DFT results

At the DFT-r2SCAN level, KYSiS4 [P2_1, #4] shows a √⟨u_a²⟩ of Si at 298 K of 0.094 Å, a √⟨u_b²⟩ of Si at 298 K of 0.100 Å, an rms displacement of Si along c at 298 K of 0.108 Å, a √⟨u_a²⟩ of S at 298 K of 0.108 Å, a √⟨u_b²⟩ of S at 298 K of 0.118 Å and an rms displacement of S along c at 298 K of 0.117 Å. According to DFT-r2SCAN, Sr3Al2Ge2 [Immm, #71] has a √⟨u_a²⟩ of Sr at 298 K of 0.101 Å, a √⟨u_b²⟩ of Sr at 298 K of 0.102 Å, an rms displacement of Sr along c at 298 K of 0.103 Å, a √⟨u_a²⟩ of Al at 298 K of 0.091 Å, a √⟨u_b²⟩ of Al at 298 K of 0.118 Å and an rms displacement of Al along c at 298 K of 0.088 Å. At the r2SCAN+U level, FeCrIrO6 [P-31c, #163] shows an rms displacement of Fe along c at 298 K of 0.071 Å, a u_rms,⊥c(Fe, 298 K) of 0.071 Å, an rms displacement of Cr along c at 298 K of 0.065 Å, a u_rms,⊥c(Cr, 298 K) of 0.063 Å, an rms displacement of Ir along c at 298 K of 0.055 Å and a u_rms,⊥c(Ir, 298 K) of 0.053 Å. According to r2SCAN+rVV10, SnBrCl [Pnma, #62] has a √⟨u_a²⟩ of Cl at 298 K of 0.134 Å, a √⟨u_b²⟩ of Cl at 298 K of 0.161 Å and an rms displacement of Cl along c at 298 K of 0.142 Å. According to DFT-r2SCAN, CaNiIn2 [Cmcm] has a √⟨u_a²⟩ of In at 298 K of 0.092 Å, a √⟨u_b²⟩ of In at 298 K of 0.103 Å and an rms displacement of In along c at 298 K of 0.085 Å. According to DFT-r2SCAN, CsAlSiO4 [Pna2_1, #33] has a √⟨u_a²⟩ of Si at 298 K of 0.083 Å, a √⟨u_b²⟩ of Si at 298 K of 0.080 Å, an rms displacement of Si along c at 298 K of 0.075 Å, a √⟨u_a²⟩ of O at 298 K of 0.118 Å, a √⟨u_b²⟩ of O at 298 K of 0.129 Å and an rms displacement of O along c at 298 K of 0.116 Å. At the DFT-r2SCAN level, Sr4Cu2O7 [P21/c] shows a √⟨u_a²⟩ of Sr at 298 K of 0.070 Å, a √⟨u_b²⟩ of Sr at 298 K of 0.083 Å, an rms displacement of Sr along c at 298 K of 0.080 Å, a √⟨u_a²⟩ of Cu at 298 K of 0.062 Å, a √⟨u_b²⟩ of Cu at 298 K of 0.066 Å and an rms displacement of Cu along c at 298 K of 0.067 Å. According to DFT-r2SCAN, Sc6MoO12 [R-3, #148] has an rms displacement of Sc along c at 298 K of 0.069 Å, a u_rms,⊥c(Sc, 298 K) of 0.074 Å, an rms displacement of Mo along c at 298 K of 0.058 Å, a u_rms,⊥c(Mo, 298 K) of 0.058 Å, an rms displacement of O along c at 298 K of 0.076 Å and a u_rms,⊥c(O, 298 K) of 0.083 Å. At the DFT-r2SCAN level, Pr3Si2O8Cl [C2/c, #15] shows a √⟨u_a²⟩ of O at 298 K of 0.092 Å, a √⟨u_b²⟩ of O at 298 K of 0.084 Å, an rms displacement of O along c at 298 K of 0.082 Å, a √⟨u_a²⟩ of Cl at 298 K of 0.099 Å, a √⟨u_b²⟩ of Cl at 298 K of 0.102 Å and an rms displacement of Cl along c at 298 K of 0.241 Å. At the r2SCAN+U level, BaSrLaWO6 [P-1, #2] shows a √⟨u_a²⟩ of O at 298 K of 0.110 Å, a √⟨u_b²⟩ of O at 298 K of 0.110 Å and an rms displacement of O along c at 298 K of 0.112 Å. According to DFT-r2SCAN, AuAsO4 [C2/c, #15] has a √⟨u_a²⟩ of O at 298 K of 0.106 Å, a √⟨u_b²⟩ of O at 298 K of 0.145 Å and an rms displacement of O along c at 298 K of 0.105 Å. According to r2SCAN+rVV10, ZnAs2O4 [P2_1/c, #14] has a √⟨u_a²⟩ of O at 298 K of 0.117 Å, a √⟨u_b²⟩ of O at 298 K of 0.119 Å and an rms displacement of O along c at 298 K of 0.129 Å. At the DFT-r2SCAN level, FePS [P2_1/c, #14] shows a √⟨u_a²⟩ of Fe at 298 K of 0.048 Å, a √⟨u_b²⟩ of Fe at 298 K of 0.048 Å, an rms displacement of Fe along c at 298 K of 0.047 Å, a √⟨u_a²⟩ of P at 298 K of 0.057 Å, a √⟨u_b²⟩ of P at 298 K of 0.056 Å and an rms displacement of P along c at 298 K of 0.058 Å. According to DFT-r2SCAN, Al2CO [P-4m2, #115] has an rms displacement of Al along c at 298 K of 0.068 Å, a u_rms,⊥c(Al, 298 K) of 0.062 Å, an rms displacement of C along c at 298 K of 0.074 Å, a u_rms,⊥c(C, 298 K) of 0.061 Å, an rms displacement of O along c at 298 K of 0.067 Å and a u_rms,⊥c(O, 298 K) of 0.068 Å. At the r2SCAN+rVV10 level, ErSeI [Pmmn] shows a √⟨u_a²⟩ of I at 298 K of 0.115 Å, a √⟨u_b²⟩ of I at 298 K of 0.192 Å and an rms displacement of I along c at 298 K of 0.125 Å. At the r2SCAN+rVV10 level, Ag2BeSnTe4 [I-42m, #121] shows an rms displacement of Te along c at 298 K of 0.119 Å and a u_rms,⊥c(Te, 298 K) of 0.131 Å. According to r2SCAN+rVV10, CuInGa4Te8 [P-42m, #111] has an rms displacement of Cu along c at 298 K of 0.132 Å, a u_rms,⊥c(Cu, 298 K) of 0.138 Å, an rms displacement of In along c at 298 K of 0.114 Å, a u_rms,⊥c(In, 298 K) of 0.123 Å, an rms displacement of Ga along c at 298 K of 0.119 Å and a u_rms,⊥c(Ga, 298 K) of 0.114 Å. At the r2SCAN+rVV10 level, AsSBr [P2_1/c, #14] shows a √⟨u_a²⟩ of Br at 298 K of 0.173 Å, a √⟨u_b²⟩ of Br at 298 K of 0.166 Å and an rms displacement of Br along c at 298 K of 0.153 Å. At the DFT-r2SCAN level, Sr2CuO2Br [R-3m, #166] shows an rms displacement of Sr along c at 298 K of 0.118 Å, a u_rms,⊥c(Sr, 298 K) of 0.097 Å, an rms displacement of Cu along c at 298 K of 0.097 Å, a u_rms,⊥c(Cu, 298 K) of 0.119 Å, an rms displacement of O along c at 298 K of 0.102 Å and a u_rms,⊥c(O, 298 K) of 0.112 Å. According to DFT-r2SCAN, FeAsS [P2_1/c, #14] has a √⟨u_a²⟩ of S at 298 K of 0.057 Å, a √⟨u_b²⟩ of S at 298 K of 0.056 Å and an rms displacement of S along c at 298 K of 0.055 Å. At the DFT-r2SCAN level, CaFeOSe [Cmc2_1, #36] shows a √⟨u_a²⟩ of O at 298 K of 0.101 Å, a √⟨u_b²⟩ of O at 298 K of 0.096 Å, an rms displacement of O along c at 298 K of 0.091 Å, a √⟨u_a²⟩ of Se at 298 K of 0.095 Å, a √⟨u_b²⟩ of Se at 298 K of 0.106 Å and an rms displacement of Se along c at 298 K of 0.089 Å. According to DFT-r2SCAN, RbLiZn2O3 [P4_2/mnm, #136] has an rms displacement of O along c at 298 K of 0.083 Å and a u_rms,⊥c(O, 298 K) of 0.091 Å. According to DFT-r2SCAN, NbSbO5 [C2/c] has a √⟨u_a²⟩ of Nb at 298 K of 0.057 Å, a √⟨u_b²⟩ of Nb at 298 K of 0.078 Å, an rms displacement of Nb along c at 298 K of 0.087 Å, a √⟨u_a²⟩ of Sb at 298 K of 0.047 Å, a √⟨u_b²⟩ of Sb at 298 K of 0.059 Å and an rms displacement of Sb along c at 298 K of 0.053 Å. According to r2SCAN+U, Sr2FeRhO6 [R-3, #148] has an rms displacement of O along c at 298 K of 0.100 Å and a u_rms,⊥c(O, 298 K) of 0.094 Å. According to r2SCAN+U, Ba3CoSn2O9 [P-3m1, #164] has an rms displacement of O along c at 298 K of 0.086 Å and a u_rms,⊥c(O, 298 K) of 0.088 Å. At the DFT-r2SCAN level, SrSbO2Cl [Cmcm] shows a √⟨u_a²⟩ of O at 298 K of 0.088 Å, a √⟨u_b²⟩ of O at 298 K of 0.114 Å, an rms displacement of O along c at 298 K of 0.084 Å, a √⟨u_a²⟩ of Cl at 298 K of 0.130 Å, a √⟨u_b²⟩ of Cl at 298 K of 0.126 Å and an rms displacement of Cl along c at 298 K of 0.108 Å. At the DFT-r2SCAN level, CaAlO(BO3) [Ccc2] shows a √⟨u_a²⟩ of Ca at 298 K of 0.083 Å, a √⟨u_b²⟩ of Ca at 298 K of 0.086 Å, an rms displacement of Ca along c at 298 K of 0.093 Å, a √⟨u_a²⟩ of Al at 298 K of 0.083 Å, a √⟨u_b²⟩ of Al at 298 K of 0.086 Å and an rms displacement of Al along c at 298 K of 0.067 Å. At the DFT-r2SCAN level, Sr3Cu2O5 [Immm, #71] shows a √⟨u_a²⟩ of Sr at 298 K of 0.073 Å, a √⟨u_b²⟩ of Sr at 298 K of 0.075 Å, an rms displacement of Sr along c at 298 K of 0.070 Å, a √⟨u_a²⟩ of Cu at 298 K of 0.082 Å, a √⟨u_b²⟩ of Cu at 298 K of 0.062 Å and an rms displacement of Cu along c at 298 K of 0.062 Å. At the DFT-r2SCAN level, orthorhombic perovskite NaTaO3 [Pnma, #62] shows a √⟨u_a²⟩ of Na at 298 K of 0.124 Å, a √⟨u_b²⟩ of Na at 298 K of 0.118 Å, an rms displacement of Na along c at 298 K of 0.108 Å, a √⟨u_a²⟩ of Ta at 298 K of 0.059 Å, a √⟨u_b²⟩ of Ta at 298 K of 0.063 Å and an rms displacement of Ta along c at 298 K of 0.060 Å. At the r2SCAN+rVV10 level, CH5ClNO3PZn [P2_1/c, #14] shows a √⟨u_a²⟩ of N at 298 K of 0.125 Å, a √⟨u_b²⟩ of N at 298 K of 0.149 Å, an rms displacement of N along c at 298 K of 0.134 Å, a √⟨u_a²⟩ of H at 298 K of 0.196 Å, a √⟨u_b²⟩ of H at 298 K of 0.211 Å and an rms displacement of H along c at 298 K of 0.199 Å. According to DFT-r2SCAN, CdAlIO6 [P-31c, #163] has an rms displacement of O along c at 298 K of 0.083 Å and a u_rms,⊥c(O, 298 K) of 0.075 Å. At the DFT-r2SCAN level, BaSrSiO4 [P2_12_12_1, #19] shows a √⟨u_a²⟩ of Ba at 298 K of 0.085 Å, a √⟨u_b²⟩ of Ba at 298 K of 0.078 Å, an rms displacement of Ba along c at 298 K of 0.089 Å, a √⟨u_a²⟩ of Sr at 298 K of 0.088 Å, a √⟨u_b²⟩ of Sr at 298 K of 0.077 Å and an rms displacement of Sr along c at 298 K of 0.079 Å.